{"formula": "rutile vanadium dioxide", "sg": "P4_2/mnm", "case": "(100) surface plane, 13.7 Å thick film", "xc": "MACE-MPA-0 (machine-learned potential)", "surface energy per unit area [J/m2]": 0.77}
{"formula": "M'-LuTaO4", "sg": "P2/c", "case": "(010) surface, 5.4 Å film", "xc": "MACE-MPA-0 (machine-learned potential)", "surface energy per unit area [J/m2]": 0.66}
{"formula": "trigonal InGa3As2Sb2", "sg": "P3m1", "case": "substitutional Mg impurity at the Ga site (site 3 of 3), +1.6% biaxial strain in the (0001) plane, 1/12 doping", "xc": "MACE-MPA-0+D3(BJ) (machine-learned potential)", "ΔE_sub [eV]": -0.44}
{"formula": "Fe3CoPdNi", "sg": "Amm2", "xc": "rev-vdW-DF2", "near-Fermi-level density of states (DOS, window half-width ≈ 0.2 eV) [states/eV per atom]": 0.870, "spin polarization P close to the Fermi level [%]": -50.75, "largest atomic spin magnetic moment [Bohr magnetons]": 2.726}